First-principles data

Within transition-state theory on r2SCAN+rVV10, the reaction O-H* + Mo(cht)(CO)3 → O-Mo(CO)3(cht·H)* (Mo(cht)(CO)3 = tricarbonyl(cycloheptatriene)molybdenum) at a full inhibitor layer of butylphosphonic acid (bound by BuPO3H2 + OH* → PC4H10O3* + H2O; 3.4 per nm²) on amorphous SiO<sub>2</sub> surface with an OH density of 4.1 nm⁻² (surface cell area 1.45 nm², p = 10 Pa) (remark: not checked against measurements; an unconfirmed saddle; one patch of a glass that a learned potential made; the product can fall back, so it assumes a further step that takes 1 s; the slab has a lower form; with estimated vibrations) is found to have a common logarithm of the net per-site reaction rate in s⁻¹ at 150 °C, competition from other reactions ignored of -28.3, a common logarithm of the net per-site reaction rate in s⁻¹ at 250 °C, competition from other reactions ignored of -25.6 and a common logarithm of the net per-site reaction rate in s⁻¹ at 350 °C, competition from other reactions ignored of -23.8.
The reaction [C4H8O]* + Ru(chd)(CO)3 → [C4H8O]Ru(chd)(CO)2* + CO (Ru(chd)(CO)3 = tricarbonyl(1,3-cyclohexadiene)ruthenium) at a full inhibitor layer of butanal (bound by butanal → C4H8O*; 0.9 per nm²) on a-Si<sub>3</sub>N<sub>4</sub> slab terminated by NH<sub>2</sub> (4.3 nm⁻²) and NH (4.3 nm⁻²) (surface cell area 1.16 nm², p = 10 Pa) was studied in transition-state theory on optB88-vdW//r2SCAN+rVV10 (remark: not checked against measurements; a structure isn't fully relaxed; from a constrained structure, not a true saddle; its edge-sharing tetrahedra may be unusually reactive; one patch of a glass that a learned potential made; the final products' energy is unknown; the slab has a lower form; with estimated vibrations), where its common logarithm of the net per-site reaction rate in s⁻¹ at 150 °C, competition from other reactions ignored equals -36.6, its common logarithm of the net per-site reaction rate in s⁻¹ at 250 °C, competition from other reactions ignored equals -29.8 and its common logarithm of the net per-site reaction rate in s⁻¹ at 350 °C, competition from other reactions ignored equals -25.2.